{"formula": "BaCaCu2Si2 (11-20)", "sg": "#164", "case": "4.1 Å film", "xc": "vdW-DF3-opt1", "vacuum work function [eV]": 3.24}
{"formula": "Ti5Sn (100)", "sg": "#65", "case": "6.0 Å film", "xc": "SOGGA", "vacuum work function [eV]": 3.91}
{"formula": "Ni3Ag3Sn2 (11-20)", "sg": "#166", "case": "6.5 Å film", "xc": "r2SCAN", "vacuum work function [eV]": 4.60}
{"formula": "LaCu3P2", "sg": "C2/m", "case": "(100) surface, 13.2 Å film", "xc": "PBEsol", "vacuum work function [eV]": 3.50}
{"formula": "Hf2Mo2C3", "sg": "C2/m", "case": "(001) surface, 10.4 Å film", "xc": "r2SCAN", "vacuum work function [eV]": 3.97}
{"formula": "Ca5RhPd4 (101)", "sg": "#123", "case": "10.3 Å film", "xc": "r2SCAN", "vacuum work function [eV]": 2.80}
{"formula": "LaPd4In2 (101)", "sg": "#139", "case": "13.1 Å film", "xc": "PBEsol", "vacuum work function [eV]": 4.50}
{"formula": "Ir2PdSi2", "sg": "P4/mbm", "case": "(100) surface, 10.5 Å film", "xc": "PBEsol", "vacuum work function [eV]": 5.09}
{"formula": "Sc2NiCu6 (001)", "sg": "#12", "case": "11.2 Å film", "xc": "r2SCAN+rVV10", "vacuum work function [eV]": 3.58}
{"formula": "Nb2WMo", "case": "(110)-oriented film, about 9 Å thick, with Ta for the outermost Mo", "xc": "LDA", "vacuum work function [eV]": 4.86}
{"formula": "Ta5Rh4Pt (110)", "sg": "#123", "case": "6.0 Å film", "xc": "PBEsol", "vacuum work function [eV]": 4.55}
{"formula": "ScV2 (110)", "sg": "#139", "case": "6.7 Å film", "xc": "PBEsol", "vacuum work function [eV]": 4.08}
{"formula": "PdNi2Si4 (10-11)", "sg": "#166", "case": "12.6 Å film", "xc": "N12", "vacuum work function [eV]": 4.56}
{"formula": "CoAgAl2 (110)", "sg": "#225", "case": "8.5 Å film", "xc": "WC", "vacuum work function [eV]": 4.53}
{"formula": "SrCa2Al", "case": "(110) film, about 8 Å thick (on the ordered crystal's own axes), with Sc for the outermost Ca", "xc": "AM05", "vacuum work function [eV]": 2.32}
{"formula": "Pt5Pd (110)", "sg": "#123", "case": "3.9 Å film", "xc": "HSE06", "vacuum work function [eV]": 5.75}